{"compound": "PdTl4I2", "space_group": "I4/mmm", "method": "r2SCAN+rVV10", "mean atomic volume [A^3/atom]": 35.6}
{"compound": "ZrRuAs", "space_group": "P-62m, No. 189", "method": "r2SCAN meta-GGA", "magnetic moment per atom [μ_B/atom]": 0.00}
{"compound": "InSn2Cl5", "space_group": "C2/m", "method": "r2SCAN+rVV10", "calculated density [g/cm^3]": 3.84, "decomposition energy ΔEd (compound minus competing phases) [meV atom⁻¹]": 75, "cohesive energy (E_coh) [eV/atom]": 3.13}
{"compound": "HfTc4Ga", "space_group": "Cmmm, No. 65", "method": "r2SCAN meta-GGA", "enthalpy of formation [eV/atom]": -0.35}
{"compound": "CaInSn3Sb3", "space_group": "Pm-3m, No. 221", "method": "r2SCAN+rVV10, for the best-conducting or the mean polarisation", "lowest plasmon energy for the electric field along the most conductive direction or averaged over directions [eV]": 14.33}
{"compound": "Rb2Cd3SnBi4", "space_group": "P-4m2, No. 115", "method": "r2SCAN+rVV10", "enthalpy of formation [eV/atom]": -0.24}
{"compound": "KGeAs", "space_group": "P3m1", "method": "r2SCAN+rVV10", "inverse effective permittivity 1/ε(∞) − 1/ε(0) for cooling by polar phonon emission": 0.0233}
{"compound": "CuSbBr", "space_group": "R-3m", "method": "r2SCAN+rVV10", "mean atomic volume [A^3/atom]": 26.4}